rev-vdW-DF2 run on beta-Nb2C in P-31m, La substituting for Nb, 1 in 18 (remark: doubtful: it includes the strain energy of another functional's geometry) finished: substitutional energy = 3.6 eV
DFT (PBEsol) run on AlCu7 in #225, Ga-for-Al substitution (Ga_Al), 1 in 4 finished: substitutional energy = 0.2 eV
N12 run on MoPtNi2 in Pnma, Al substituting for Pt, 1 in 8 (remark: doubtful: it includes the strain energy of another functional's geometry) finished: substitutional energy = 0.1 eV
DFT-LDA run on Rh2RuTa in #123, Ir-for-Ru substitution (Ir_Ru), 1 in 8 (remark: doubtful: it includes the strain energy of another functional's geometry) finished: substitutional energy = -0.7 eV
r2SCAN meta-GGA run on Ga6In2As5Sb3 in #156, Sn-for-Sb substitution (Sn_Sb) (next to 1 Ga and 3 In), 1 in 9 finished: substitutional energy = 0.5 eV
rVV10 run on 1T-titanium disulfide in #164, Re-for-Ti substitution (Re_Ti), 1 in 9 finished: substitutional energy = 3.5 eV
DFT (PBEsol) run on SrGa4O7 in C2/c, Ca substituting for Ga (site 2 of 2), 1 in 8 finished: substitutional energy = 1.0 eV
r2SCAN meta-GGA run on B20 AlPd, Zn-for-Al substitution (Zn_Al), 1 in 16 finished: substitutional energy = 1.0 eV
r2SCAN meta-GGA run on TaNiSr2O6 in #87, La-for-Sr substitution (La_Sr), 1 in 8 finished: substitutional energy = -2.8 eV
r2SCAN meta-GGA run on AlGa6As5Sb2 in #1, Se-for-Sb substitution (Se_Sb) (next to 3 Al and 1 Ga), 1 in 6 (remark: doubtful) finished: substitutional energy = -0.7 eV
MACE-MPA-0+D3(BJ) (machine-learned potential) run on Zn3CdS2Te2 in #8, Ga-for-Zn substitution (Ga_Zn) (site 6 of 6), 1 in 12 finished: substitutional energy = 0.6 eV
PET-OMat-S+D3(BJ) (machine-learned potential) run on PtSn3S4Se4 in #6, Al-for-Sn substitution (Al_Sn) (next to 3 S and 3 Se), 1 in 6 finished: substitutional energy = -0.6 eV
DFT (PBEsol) run on Ca2LaCu in P4mm, Au substituting for Cu, 1 in 8 finished: substitutional energy = -1.5 eV
DFT-LDA run on Si6C5Ge in #6, N-for-C substitution (N_C) (site 3 of 5), 1 in 10 (remark: doubtful: it includes the strain energy of another functional's geometry) finished: substitutional energy = -0.9 eV
SOGGA run on Cu3Au-type Pt3V, W-for-Pt substitution (W_Pt), 1 in 24 (remark: doubtful: it includes the strain energy of another functional's geometry) finished: substitutional energy = 0.5 eV
optB88-vdW run on CdZnSi2As4 in I-4, Ag substituting for Cd, 1 in 5 (remark: doubtful: it includes the strain energy of another functional's geometry) finished: substitutional energy = 1.1 eV
PET-MAD-S 1.6 (machine-learned potential) run on Cr4TaSc in #216, Hf-for-Sc substitution (Hf_Sc), 1 in 4 finished: substitutional energy = -0.5 eV
r2SCAN meta-GGA run on titanium monoxide in #189, La-for-Ti substitution (La_Ti) (6-fold site), 1 in 18 (remark: doubtful: it includes the strain energy of another functional's geometry) finished: substitutional energy = 2.4 eV
DFT-LDA run on indium bismuthide in #129, Te-for-Bi substitution (Te_Bi), 1 in 16 (remark: doubtful: it includes the strain energy of another functional's geometry) finished: substitutional energy = -0.4 eV
r2SCAN meta-GGA run on Y2TeSe in P4mm, Br substituting for Te, 1 in 8 finished: substitutional energy = 0.5 eV
TM run on tantalum arsenide in #109, W-for-Ta substitution (W_Ta), 1 in 18 (remark: doubtful: it includes the strain energy of another functional's geometry) finished: substitutional energy = 1.3 eV
r2SCAN meta-GGA run on KAuC2 in P4/mmm, Cd substituting for Au, 1 in 8 (remark: doubtful) finished: substitutional energy = 1.4 eV
TM run on CuK2Rb3Sb2 in #166, Ca-for-Rb substitution (Ca_Rb) (next to 3 Cu, 4 K, 4 Rb and 3 Sb), 1 in 12 (remark: doubtful: it includes the strain energy of another functional's geometry) finished: substitutional energy = 0.6 eV
r2SCAN+rVV10+SOC run on titanium monosulfide in #187, Sc-for-Ti substitution (Sc_Ti), 1 in 18 (remark: doubtful: it includes the strain energy of another functional's geometry) finished: substitutional energy = -0.3 eV
r2SCAN meta-GGA run on Pt2Al3 in P-3m1, Sc substituting for Al (6-fold site), 1 in 18 finished: substitutional energy = 0.1 eV
rev-vdW-DF2 run on WTa2Zr2C5 in #12, Ti-for-Zr substitution (Ti_Zr), 1 in 6 (remark: doubtful: it includes the strain energy of another functional's geometry) finished: substitutional energy = 0.2 eV
MACE-MPA-0 (machine-learned potential) run on Mg3HgSe4 in Pmn21, Zn substituting for Hg, 1 in 4 finished: substitutional energy = -1.0 eV
DFT (PBEsol) run on stannite Cu2CdSnS4 in I-42m, Bi substituting for Cu, 1 in 8 finished: substitutional energy = 2.1 eV
PET-OMat-S (machine-learned potential) run on Hg7STe6 in #119, vanadium-for-Hg substitution (site 4 of 4), 1 in 14 finished: substitutional energy = 0.6 eV
HSE06 hybrid DFT run on Al7Ba2Ge in #115, Pb-for-Al substitution (Pb_Al) (site 3 of 5), 1 in 28 finished: substitutional energy = 0.2 eV
PET-OMat-S+D3(BJ) (machine-learned potential) run on SbTe in #164, I-for-Te substitution (I_Te) (site 2 of 3), 1 in 24 finished: substitutional energy = -0.2 eV
vdW-DF-cx run on Nb3TaAs2P2 in #1, Mo-for-Nb substitution (Mo_Nb) (next to 2 As and 4 P), 1 in 9 (remark: doubtful: it includes the strain energy of another functional's geometry) finished: substitutional energy = 0.9 eV